Calculated properties

HSE06 on r²SCAN geometries run on amorphous InGaZnO4 quenched at 3 K/ps, O atom (bonded to 3 Ga; 3.38 Å from the defect) at interstitial H (charge -1; as H on metal; nearest metals Ga at 1.6 Å, Zn at 2.0 Å, Zn at 2.4 Å, Ga at 3.1 Å and Zn at 3.1 Å) (remark: such values missed their lab check; a learned potential made the glass; usually not the lowest form at this charge) finished: NQCC C_Q for ¹⁷O = 5.67 MHz
r2SCAN run on a-In-Ga-O (cation ratio In:Ga = 3:1), O atom (neighbours Ga at 1.91 Å (which has 5 O), In at 2.09 Å (5 O), In at 2.35 Å (6 O), In at 2.40 Å (6 O); 2.88 Å from the defect) at an O vacancy (charge +2; the missing O was bonded to 2 In and 1 Ga; nearest metals In at 2.1 Å, Ga at 2.4 Å, In at 2.8 Å, In at 3.1 Å and In at 3.5 Å) (remark: such values missed their lab check; a learned potential made the glass; includes a lasting rearrangement of the glass; the sign means little, as η is near 1) finished: NQCC C_Q for ¹⁷O = -2.66 MHz, EFG asymmetry parameter η = 0.94
optB88-vdW//rev-vdW-DF2 run on EtCp adsorbed on Al-terminated RuAl(100) (remark: the same calculation in rev-vdW-DF2 missed its lab check) finished: formation energy referenced to gas-phase CH4 and H2 = 5.66 eV
BEEF-vdW on rev-vdW-DF2 geometries run on clean Ru(0001) single-crystal surface, ordered monolayer of the thiol C11H25NS (R-SH → RS* + ½ H2, R = 11-aminoundecyl), molecular coverage 4.54 nm⁻², 2 per periodic cell (remark: this kind of calculation missed its lab check; such changes were mostly too negative) finished: work function difference (coated minus uncoated) = -1.91 eV
r²SCAN+rVV10 run on clean Si(001)-2×1 with rebonded SB steps, reaction C2H4(g) → C2H4* (addition to dangling bonds; one C atom bonds to each site) at two neighbouring rebonded atoms at a step's foot (bare Si and bare Si), 4.73 nm² cell (remark: a structure isn't fully relaxed; the steps were kept buckled, though a level form with spins is lower in some methods) finished: newly formed C-Si bond length in the product (shorter of two) = 1.94 angstrom, C–Si bond distance in the final state (FS) for the longer of the two new bonds = 1.95 angstrom
RPBE//rev-vdW-DF2 run on dissociation of adsorbed cyclo[CCHCHCHCH] into cyclo[CCCHCHCH]* and H* on Rh(211) (remark: not checked against measurements) finished: energy of reaction with all species adsorbed separately = 0.31 eV
ωB97M-V//ωB97X-D3(BJ) run on the gas-phase dissociative ionization e⁻ + ZrF3(OH) → ZrF3⁺ + OH + 2 e⁻ (remark: not checked against measurements) finished: thermodynamic energy threshold E_thr at 0 K = 13.42 eV
transition-state theory on optB88-vdW//r²SCAN+rVV10 run on bare W(110), H2O adsorbed on a full inhibitor layer of hexamethyldisilazane (bound by SiMe3(NHSiMe3) → Si2C6H18N* + ½ H2; 2.0 per nm²), 1.48 nm² cell, gas at 10 Pa (remark: r2SCAN+rVV10 missed its lab check on layers' densities and losses; includes a rearrangement of the surface; some of the layer's molecules broke further as it was packed) finished: log10 of the equilibrium fractional coverage of the molecular (non-dissociated) precursor state at 250 °C, ignoring its reactions = -6.7
a collision-limit estimate on r²SCAN-D4//PBE0-D3(BJ) run on gas-phase reaction NbHCl4 → NbCl4 + H (remark: not checked against measurements) finished: upper bound on log10(k∞/s⁻¹) at 200 °C = -5.1, upper bound on log10(k∞/s⁻¹) at 300 °C = -1.3, upper bound on log10(k∞/s⁻¹) at 400 °C = 1.3
LDA run on TiO2 in the anatase structure with Ti-site substitution of 3 Te per 8 f.u., SQS, no configurational averaging, zero stress, space group: P1, axes: ideal anatase cell, a ≤ b (remark: the same calculation in PBEsol on the r2SCAN+rVV10 structure missed its lab check; the anatase cell is partly reconstructed) finished: optical dielectric constant along the a axis = 6.41, ε^∞_bb = 6.20, high-frequency dielectric constant along c = 6.47
rev-vdW-DF2//r²SCAN+rVV10 run on bare C54-TiSi2(001), reaction Mo(MeCp)(CO)2(NO) → O* + C8H7MoNO2* (Mo(MeCp)(CO)2(NO) = dicarbonyl(methylcyclopentadienyl)(nitrosyl)molybdenum), 1.57 nm² cell (remark: r2SCAN+rVV10 missed its lab check on barriers; other bonds change too; the adsorbed molecule has a nearly broken bond; the slab has a lower form) finished: activation energy from the adsorbed state = 0.13 eV
r2SCAN run on amorphous InGaZnO_x (In/Ga/Zn molar ratio 5/1/6), 11 O atoms (those within 4 Å of the defect) at an O vacancy (charge +2; the missing O was bonded to 4 In; nearest metals In at 1.7 Å, In at 2.1 Å, In at 2.3 Å, In at 2.5 Å and Zn at 3.2 Å) (remark: not checked against measurements; a learned potential made the glass; includes a lasting rearrangement of the glass; without the cell's charged background, about 0.2 eV higher per unit of positive charge) finished: mean O 1s binding energy shift in the initial-state approximation, relative to the same atoms without the defect = 0.25 eV
HSE06 ΔSCF on r²SCAN geometries run on amorphous InGaZnO_x (In/Ga/Zn molar ratio 3/1/2), O atom (of a hydroxyl; neighbours In at 2.20 Å (which has 6 O), In at 2.23 Å (6 O), In at 2.27 Å (5 O); H at 0.999 Å; 1.0 Å from the defect) at interstitial H (charge +1; as a hydroxyl; nearest metals In at 2.6 Å, In at 2.6 Å, In at 2.7 Å, Ga at 2.8 Å and Ga at 2.9 Å) (remark: a learned potential made the glass; without the cell's charged background, about 0.2 eV higher per unit of positive charge) finished: E_B(O 1s) − ⟨E_B(O 1s, defect-free film)⟩ = 1.35 eV
harmonic transition-state theory on optB88-vdW//rev-vdW-DF2 run on the reaction TaH2(Cp)* → TaH(Cp)* + H* on Si-terminated TaSi2(10-12) (remark: the same calculation in rev-vdW-DF2 missed its lab check on barriers; the surface itself rearranges) finished: log10(k_1/s⁻¹), forward step, T = 200 °C = 10.5, log10(k_1/s⁻¹), forward step, T = 300 °C = 11.0, log10(k_1/s⁻¹), forward step, T = 400 °C = 11.3
HSE06 run on oxygen vacancy near the interface of nitridation-treated SiO2 on the polar surfaces of 4H-SiC, C-face 4H-SiC(000-1) with nitrided SiO2, site bonded to 2 Si in the amorphous SiO2, 2.3 Å from interface 2 (remark: one site in one model) finished: total spin moment in charge state 0 = 0.00 μB, smallest Si-Si interatomic distance across the vacant site (charge state 0) = 2.47 angstrom
rev-vdW-DF2 run on Ga in place of one Ru atom 2.2 Å below the Ru/Si-terminated CsCl-type RuSi(110) surface (remark: this method missed its lab check on pure metals) finished: substitutional incorporation energy (Ga source: gaseous GaH3 minus 3/2 H2, Ru sink: crystalline Ru) = 0.83 eV, segregation energy relative to the equivalent site 4.2 Å below the surface (negative if this site is favored) = -0.85 eV
HSE06 on r²SCAN geometries run on amorphous InGaZnO_x (In/Ga/Zn molar ratio 2/3/1), O atom (bonded to 2 In and 1 Ga; 3.23 Å from the defect) at interstitial H (charge -1; as a hydroxyl; nearest metals Zn at 2.4 Å, In at 2.5 Å, In at 2.5 Å, In at 2.6 Å and In at 2.9 Å) (remark: such values missed their lab check; a learned potential made the glass; metals trap two of the electrons, and in HSE06 such forms are almost never as stable as charge +1; includes a lasting rearrangement of the glass) finished: NQCC C_Q for ¹⁷O = 5.02 MHz
r2SCAN run on beta-Ga2O3 (C2/m), technetium at the gallium position, charge-state-specific ground-state geometry (remark: the supercell may bias an open shell's anisotropy; not checked against measurements) finished: lowest eigenvalue of the elastic dipole tensor in charge state +2, with the Fermi level at the VBM (positive for lattice expansion) = 1.7 eV, intermediate principal value of the elastic dipole tensor (positive = expansive) for charge state +2, Fermi level at the VBM = 4.5 eV, P_1 in the +2 charge state for E_F = E_v (elastic dipole principal values ordered P_1 ≥ P_2 ≥ P_3, positive for dilatation of the crystal) = 6.5 eV
PBE0-D3(BJ)/SMD//B3LYP-D4 run on Ge–H bond scission by OH⁻(aq) in the GeH(GeH3)2-H cluster model of germanium, 1 M etchant, 6 more waters treated explicitly, direct channel with no intermediate adduct, distinct from the lowest-lying path found (remark: this method missed its lab check; ωB97M-V's barriers for Ge and SiGe are far above those from measured etch rates) finished: effective activation Gibbs energy at 25 °C (maximum rise above the lowest preceding minimum, reactants included) = 126.4 kJ/mol
PBEsol + transition-state theory with r²SCAN vibrations run on Pd2Al3 (P-3m1), 0.2 at.% excess Pd (remark: the same calculation in r2SCAN missed its lab check on diffusion in compounds; a lower path may exist) finished: local Arrhenius slope −k_B ∂ln D/∂(1/T) at 300 °C for net-transport, non-tracer D of whole formula units along c = 3.82 eV, lg(D_∥c/(cm²/s)) for net, non-tracer transport of complete formula units, T = 100 °C = -48.1, lg(D_∥c/(cm²/s)) for net, non-tracer transport of complete formula units, T = 300 °C = -30.1, lg(D_∥c/(cm²/s)) for net, non-tracer transport of complete formula units, T = 400 °C = -25.1
r²SCAN+rVV10 run on 2H-MoSe2, Na_i center finished: r_min(Na–Se), charge state q = +1 = 2.65 angstrom
r²SCAN+rVV10 run on HNEtMe adsorbed on α-cristobalite SiO2(101) with 4.9 single silanols per nm², adsorbed as the whole molecule, 0.61 per square nanometre (remark: at best metastable, as a reacted form is lower in r2SCAN+rVV10) finished: surface deformation energy = 0.65 eV, energy cost of distorting the adsorbate from its free geometry to its adsorbed geometry = 0.03 eV, adsorbate-surface interaction energy relative to the deformed fragments = -1.67 eV, non-local van der Waals contribution to the adsorption energy = -0.24 eV
ωB97M-V without VV10//ωB97X-D3(BJ) run on gaseous SiHFClI, name: chlorofluoroiodosilane finished: net dipole moment = 0.99 D
ωB97M-V//ωB97X-D3(BJ) run on reaction GaH3(OH2)⁺(g) → GaH2(OH2)(g) + H⁺(g) (remark: not checked against measurements) finished: dissociation energy D_0 = 7.73 eV
r²SCAN-D4//ωB97X-D3(BJ) run on the gas-phase ion-pair formation e⁻ + Mo(NtBu)2(NMe2) → Mo(NtBu)2⁺ + NMe2⁻ + e⁻ (remark: not checked against measurements) finished: thermodynamic energy threshold E_thr at 0 K = 9.23 eV
CCSD(T)//ωB97X-D3(BJ) run on polar dissociation of an isolated P(OH)2 molecule to P(OH)⁺ and OH⁻ by electron impact (remark: not checked against measurements) finished: thermodynamic energy threshold E_thr at 0 K = 10.69 eV
r²SCAN+rVV10 run on SF4 adsorbed on hydroxylated anatase TiO2(001), with 4.7 terminal OH per nm², coverage 0.78 per nm², intact (remark: the real surface's reconstruction is left out; at best metastable, as a reacted form is lower in r2SCAN+rVV10) finished: surface deformation energy = 0.11 eV, energy cost of distorting the adsorbate from its free geometry to its adsorbed geometry = 0.09 eV, adsorbate-surface interaction energy relative to the deformed fragments = -0.76 eV, non-local van der Waals contribution to the adsorption energy = -0.17 eV, zero-point vibrational energy difference upon adsorption = 0.01 eV, highest harmonic wavenumber of the adsorbate = 845 cm-1
r²SCAN+rVV10 run on InP, Bi_In center finished: unpaired electron number in the q = +2 state = 0.0, unpaired electron number in the q = +1 state = 1, unpaired electron number in the q = 0 state = 0.0, on-site magnetic moment of Bi in the +1 charge state, integrated over the PAW sphere = 0.00 μB
PBEsol at r²SCAN's lattice run on β-Si3N4 (P63/m), C on Si's site next to P on Si's site, charge -3, C1 symmetry, local vibrational mode: the 2nd highest of 5 found about its light atoms, in a phonon gap (remark: its lab check passed, but had no case like this; the defect has a further local mode, which wasn't calculated; further local modes may be missing) finished: vibrational frequency in the harmonic approximation = 807 cm-1
PBEsol on HSE06 geometries run on zincblende Si0.5Ge0.5 (F-43m, no. 216), (H_i + O_i) complex, an ordered alloy, charge 0, spin 1/2, about Cs symmetry, nucleus: Si with 1 H at 1.52 Å, 1 O at 1.63 Å and 2 Ge at 2.35 Å, 3.13 Å from the atom with the most spin (remark: this charge is never the stable one; rough, as it's sensitive to the k-mesh; the isotropic part lacks core polarization) finished: ²⁹Si isotropic hyperfine coupling constant = -22.7 MHz, anisotropic HF interaction constant b for ²⁹Si (defined by A∥ = a + 2b) = -1.81 MHz
DLPNO-CCSD(T)/CBS//B3LYP-D4 plus ωB97M-V/SMD solvation run on the aqueous reaction H2O2 + GeHF3 → H2O + GeF3(OH), undissociated molecules at 1 mol/L in pure water, no explicit solvent (remark: checked against only a few measurements) finished: reaction Gibbs energy Δ_rG at 25 °C = -361.9 kJ/mol
rev-vdW-DF2 run on tetragonal Pt2Si (I4/mmm, no. 139), (301) facet, outer planes as cut: Si/Pt/Pt/Si at depths of 0.0/0.3/1.0/1.3 Å, axes: 4.0 × 4.0 × 6.0 Å (remark: not checked against measurements) finished: surface formation energy (at mid-range chemical potentials) = 1.86 J/m^2, surface formation energy (Si-poor limit) = 2.02 J/m^2, surface formation energy (Si-rich limit) = 1.70 J/m^2